- Ru4GeSi in P-6m2: r²SCAN+rVV10 average DOS within approximately ±0.2 eV of the Fermi level 0.869 states/eV per atom, spin polarization ratio near the Fermi energy -47.66 %, max. atomic spin moment m$_{s}$ 1.060 Bohr magnetons
- tetragonal zirconium(II) hydride: r2SCAN average DOS within approximately ±0.2 eV of the Fermi level 0.199 states/eV per atom, ⟨v$_{F}$⟩ 4.509 10⁵ m/s
- ordered PtGe$_{0.5}$Si$_{0.5}$ in P2$_{1}$/m, monoclinic, +0.5% equibiaxial strain in (001): r2SCAN average DOS within approximately ±0.2 eV of the Fermi level 0.228 states/eV per atom
- PbSiCSn in P3m1, trigonal: r2SCAN average DOS within approximately ±0.2 eV of the Fermi level 0.421 states/eV per atom
- MgCuPBr in Pmm2, on the lattice of MgCuPI: PBE average DOS within approximately ±0.2 eV of the Fermi level 0.355 states/eV per atom, ⟨v$_{F}$⟩ 3.961 10⁵ m/s
- TaHfC$_{2}$ in P-4m2, tetragonal, +1% equibiaxial strain in (100): vdW-DF average DOS within approximately ±0.2 eV of the Fermi level 0.351 states/eV per atom, ⟨v$_{F}$⟩ 5.674 10⁵ m/s, E(ε) − E(0) 2.936 meV/atom, average in-plane stress (tensile positive) 3.066 GPa
- CsCl-type RuSi in Pm-3m, -4.5% uniaxial strain along [001]: WC (remark: doubtful) average DOS within approximately ±0.2 eV of the Fermi level 0.123 states/eV per atom
- PbAgAs in P4$_{2}$/mmc, tetragonal: revPBE average DOS within approximately ±0.2 eV of the Fermi level 0.251 states/eV per atom
- In$_{4}$Ag$_{3}$ in I4/mmm, tetragonal: PBEsol average DOS within approximately ±0.2 eV of the Fermi level 0.330 states/eV per atom
- TaSi in Pnma, orthorhombic: PBEsol average DOS within approximately ±0.2 eV of the Fermi level 0.527 states/eV per atom
- Pt$_{3}$SnS$_{4}$ in Pmmm, orthorhombic: LDA (VWN) average DOS within approximately ±0.2 eV of the Fermi level 0.186 states/eV per atom
- In3PNSb in Imm2: PBE average DOS within approximately ±0.2 eV of the Fermi level 0.248 states/eV per atom